Computed values

Task: estimate the r2SCAN + a Boltzmann size-effect model result for hexagonal SrAg5 [P6/mmm] ((10-11) top surface, current in that plane and perpendicular to [-12-10], single crystal with fully diffuse surfaces) (remark: not checked against measurements; its bulk resistivity comes from a calculation that missed its lab check).
Answer: ρ(295 K) of a square wire, w = h = 5 nm 34.8 μΩ-cm, ρ(295 K) of a square wire, w = h = 10 nm 20.9 μΩ-cm and ρ(295 K) of a square wire, w = h = 20 nm 13.9 μΩ-cm

Q: What does r2SCAN + a Boltzmann size-effect model give for tungsten ((110) top surface, current in that plane and perpendicular to [1-11], single crystal with fully diffuse surfaces) (remark: not checked against measurements)?
A: The ρ(295 K) of a square wire, w = h = 5 nm is 21.7 μΩ-cm, the ρ(295 K) of a square wire, w = h = 10 nm is 13.2 μΩ-cm and the ρ(295 K) of a square wire, w = h = 20 nm is 8.95 μΩ-cm.

Task: estimate the r2SCAN + a Boltzmann size-effect model result for CaCu5-type SrCu5 ((10-10) top surface, current along [0001], single crystal with fully diffuse surfaces) (remark: not checked against measurements; its bulk resistivity comes from a calculation that missed its lab check).
Answer: ρ(295 K) of a square wire, w = h = 5 nm 17.3 μΩ-cm, ρ(295 K) of a square wire, w = h = 10 nm 11.9 μΩ-cm and ρ(295 K) of a square wire, w = h = 20 nm 9.23 μΩ-cm

Q: What does r2SCAN + a Boltzmann size-effect model give for rock-salt lutetium monosulfide ((110) top surface, current in that plane and perpendicular to [1-10], single crystal with fully diffuse surfaces) (remark: not checked against measurements; its bulk resistivity comes from a calculation that missed its lab check; the phonons aren't converged)?
A: The ρ(295 K) of a square wire, w = h = 5 nm is 38.9 μΩ-cm, the ρ(295 K) of a square wire, w = h = 10 nm is 32.4 μΩ-cm and the ρ(295 K) of a square wire, w = h = 20 nm is 29.2 μΩ-cm.